Mg2ScPd2 intermetallic (P-3m1, No. 164), (11-20) surface plane, thickness t = 9.0 Å by HISS → density of electronic states g(E) within roughly 0.2 eV on either side of the Fermi level 0.434 states/eV per atom